DFT results

Within DFT (PBEsol), Zn₂Cu₇(10-10) surface (space group P-62m) (12.0 Å thick film) is found to have a workfunction of 4.79 eV.
Within r2SCAN meta-GGA, V₂NbC₂(11-20) surface (space group R-3m) (10.5 Å thick film) is found to have a workfunction of 3.65 eV.
Within HSE06 hybrid DFT, AlIn₂F₆(010) surface (space group C2/m) (7.2 Å thick film) (remark: doubtful) is found to have a workfunction of 5.59 eV.
Within DFT (PBEsol), the (001) surface of ScBN2 (space group C2/m) (14.6 Å film) is found to have a workfunction of 4.39 eV.